First-principles data

melt-quenched amorphous InGaZnO<sub>4</sub> (quench rate 270 K/ps), O atom (bonded to 1 In and 2 Ga; 3.02 Å from the defect) at interstitial H (charge +1; as a hydroxyl; nearest metals Zn at 2.6 Å, Ga at 2.7 Å, In at 2.7 Å, Zn at 2.7 Å and Zn at 2.8 Å); r2SCAN (remark: such values missed their lab check; a learned potential made the glass); ¹⁷O quadrupolar coupling constant C_Q 4.37 MHz; quadrupolar asymmetry parameter η<sub>Q</sub> 0.10